Simulation summary

## rock-salt MgS (Fm-3m), at 300 K
r2SCAN results
lattice thermal conductivity (kL): 17 W/m·K
lattice thermal conductivity without isotope scattering: 18 W/m·K
lattice thermal conductivity at a grain size of 100 nm: 11 W/m·K
phononic thermal diffusivity: 8.0 mm²/s
volumetric heat capacity at constant volume: 2.12 MJ/(m³ K)
heat-capacity-weighted mean anharmonic linewidth relative to frequency (%): 1.3

## AlNO₂Zn₂ (Cmc2₁), temperature: 600 K
r2SCAN results
κL along a: 10 W/m·K
b-axis lattice thermal conductivity: 12 W/m·K
c-axis phonon thermal conductivity kph: 12 W/m·K

## Mn₁₁Pd₂₁ (P4/mmm), temperature: 600 K
r2SCAN results
remark: metallic, and in good metals electrons carry most of the heat; the lattice part leaves out scattering by electrons, so may be too high
κL along a: 2.1 W/m·K
b-axis lattice thermal conductivity: 2.1 W/m·K
c-axis phonon thermal conductivity kph: 2.5 W/m·K

## Ba₆O₁₈PtTi₅ (P3m1), temperature: 600 K
r2SCAN results
lattice thermal conductivity (kL): 1.6 W/m·K
lattice thermal conductivity without isotope scattering: 1.6 W/m·K
lattice thermal conductivity at a grain size of 100 nm: 1.5 W/m·K
phononic thermal diffusivity: 0.56 mm²/s
volumetric heat capacity at constant volume: 2.91 MJ/(m³ K)
heat-capacity-weighted mean anharmonic linewidth relative to frequency (%): 8.0

## LuO₆Y₃ (C2), temperature: 600 K
r2SCAN results
κL along a: 5.1 W/m·K
b-axis lattice thermal conductivity: 4.8 W/m·K
c-axis phonon thermal conductivity kph: 4.9 W/m·K

## half-Heusler RhSbTi, temperature: 600 K
r2SCAN results
lattice thermal conductivity (kL): 10 W/m·K
lattice thermal conductivity without isotope scattering: 10 W/m·K
lattice thermal conductivity at a grain size of 100 nm: 6.2 W/m·K
phononic thermal diffusivity: 4.7 mm²/s
volumetric heat capacity at constant volume: 2.15 MJ/(m³ K)
heat-capacity-weighted mean anharmonic linewidth relative to frequency (%): 0.79

## PrGaO3 (Pnma), at 600 K
r2SCAN results
lattice thermal conductivity (kL): 3.1 W/m·K
lattice thermal conductivity without isotope scattering: 3.1 W/m·K
lattice thermal conductivity at a grain size of 100 nm: 2.5 W/m·K
phononic thermal diffusivity: 0.93 mm²/s
volumetric heat capacity at constant volume: 3.33 MJ/(m³ K)
heat-capacity-weighted mean anharmonic linewidth relative to frequency (%): 6.0

## MgTa₂O₆ (magnesium tantalate) (Pbcn), temperature: 600 K
r2SCAN results
κL along a: 2.8 W/m·K
b-axis lattice thermal conductivity: 3.0 W/m·K
c-axis phonon thermal conductivity kph: 4.6 W/m·K

## Na3Mg2P5O16 (P2/c), at 300 K
r2SCAN results
κL along a: 1.6 W/m·K
b-axis lattice thermal conductivity: 1.6 W/m·K
c-axis phonon thermal conductivity kph: 1.7 W/m·K

## CuOScTe (P4/nmm), temperature: 300 K
r2SCAN results
lattice thermal conductivity (kL): 2.0 W/m·K
lattice thermal conductivity without isotope scattering: 2.0 W/m·K
lattice thermal conductivity at a grain size of 100 nm: 1.9 W/m·K
phononic thermal diffusivity: 0.92 mm²/s
volumetric heat capacity at constant volume: 2.20 MJ/(m³ K)
heat-capacity-weighted mean anharmonic linewidth relative to frequency (%): 7.5

## BiCa₂OSbSr₂ (I4mm), temperature: 300 K
r2SCAN+rVV10 results
κL along a: 4.2 W/m·K
b-axis lattice thermal conductivity: 4.2 W/m·K
c-axis phonon thermal conductivity kph: 1.8 W/m·K

## columbite-type nickel metavanadate, temperature: 600 K
r2SCAN+U results
κL along a: 3.1 W/m·K
b-axis lattice thermal conductivity: 2.8 W/m·K
c-axis phonon thermal conductivity kph: 4.3 W/m·K

## Si₃Y (I4/mmm), temperature: 600 K
r2SCAN results
remark: metallic, and in good metals electrons carry most of the heat; by r2SCAN, their part is 19 W/(m K) at 300 K; the lattice part leaves out scattering by electrons, so may be too high
κL along a: 1.7 W/m·K
b-axis lattice thermal conductivity: 1.7 W/m·K
c-axis phonon thermal conductivity kph: 1.8 W/m·K

## Mg₂O₈Sn₃ (P6₃mc), temperature: 300 K
r2SCAN results
lattice thermal conductivity (kL): 12 W/m·K
lattice thermal conductivity without isotope scattering: 12 W/m·K
lattice thermal conductivity at a grain size of 100 nm: 6.2 W/m·K
phononic thermal diffusivity: 4.7 mm²/s
volumetric heat capacity at constant volume: 2.55 MJ/(m³ K)
heat-capacity-weighted mean anharmonic linewidth relative to frequency (%): 1.3

## Ag₂SnTe₄Zn (I4̄), temperature: 300 K
r2SCAN+rVV10 results
κL along a: 1.5 W/m·K
b-axis lattice thermal conductivity: 1.5 W/m·K
c-axis phonon thermal conductivity kph: 1.4 W/m·K

## Cu₂GeNiO₄ (P2/m), temperature: 600 K
r2SCAN+U results
κL along a: 7.7 W/m·K
b-axis lattice thermal conductivity: 8.3 W/m·K
c-axis phonon thermal conductivity kph: 16 W/m·K

## Cu₂La₂O₅ (C2/m), temperature: 600 K
r2SCAN results
lattice thermal conductivity (kL): 2.7 W/m·K
lattice thermal conductivity without isotope scattering: 2.7 W/m·K
lattice thermal conductivity at a grain size of 100 nm: 2.1 W/m·K
phononic thermal diffusivity: 0.95 mm²/s
volumetric heat capacity at constant volume: 2.81 MJ/(m³ K)
heat-capacity-weighted mean anharmonic linewidth relative to frequency (%): 6.5

## CrMg₂N₄Sr (Pmn2₁), temperature: 600 K
r2SCAN results
κL along a: 4.5 W/m·K
b-axis lattice thermal conductivity: 2.5 W/m·K
c-axis phonon thermal conductivity kph: 3.5 W/m·K

## PtSeSn (Pca2₁), temperature: 300 K
r2SCAN results
κL along a: 9.8 W/m·K
b-axis lattice thermal conductivity: 8.5 W/m·K
c-axis phonon thermal conductivity kph: 11 W/m·K

## CrSe₆V₃ (P1̄), temperature: 600 K
r2SCAN results
lattice thermal conductivity (kL): 1.0 W/m·K
lattice thermal conductivity without isotope scattering: 1.0 W/m·K
lattice thermal conductivity at a grain size of 100 nm: 0.93 W/m·K
phononic thermal diffusivity: 0.52 mm²/s
volumetric heat capacity at constant volume: 2.00 MJ/(m³ K)
heat-capacity-weighted mean anharmonic linewidth relative to frequency (%): 6.9

## Zn4Be3Si3O12S (P-43n), at 600 K
r2SCAN results
lattice thermal conductivity (kL): 8.6 W/m·K
lattice thermal conductivity without isotope scattering: 8.6 W/m·K
lattice thermal conductivity at a grain size of 100 nm: 4.4 W/m·K
phononic thermal diffusivity: 2.8 mm²/s
volumetric heat capacity at constant volume: 3.11 MJ/(m³ K)
heat-capacity-weighted mean anharmonic linewidth relative to frequency (%): 2.5

## BaPt₂S₄ (P2₁/m), temperature: 600 K
r2SCAN results
lattice thermal conductivity (kL): 1.5 W/m·K
lattice thermal conductivity without isotope scattering: 1.5 W/m·K
lattice thermal conductivity at a grain size of 100 nm: 1.2 W/m·K
phononic thermal diffusivity: 0.82 mm²/s
volumetric heat capacity at constant volume: 1.78 MJ/(m³ K)
heat-capacity-weighted mean anharmonic linewidth relative to frequency (%): 3.8

## CuLa₃Se₇Si (P6₃), temperature: 600 K
r2SCAN+rVV10 results
lattice thermal conductivity (kL): 1.0 W/m·K
lattice thermal conductivity without isotope scattering: 1.0 W/m·K
lattice thermal conductivity at a grain size of 100 nm: 0.84 W/m·K
phononic thermal diffusivity: 0.64 mm²/s
volumetric heat capacity at constant volume: 1.62 MJ/(m³ K)
heat-capacity-weighted mean anharmonic linewidth relative to frequency (%): 3.9

## orthorhombic silver gallium sulfide, temperature: 300 K
r2SCAN results
lattice thermal conductivity (kL): 0.97 W/m·K
lattice thermal conductivity without isotope scattering: 0.98 W/m·K
lattice thermal conductivity at a grain size of 100 nm: 0.70 W/m·K
phononic thermal diffusivity: 0.55 mm²/s
volumetric heat capacity at constant volume: 1.75 MJ/(m³ K)
heat-capacity-weighted mean anharmonic linewidth relative to frequency (%): 3.6
experimental value: AgGaS2 (chalcopyrite, I-42d): thermal conductivity = 0.015 W/(cm K), or 1.5 W/(m K)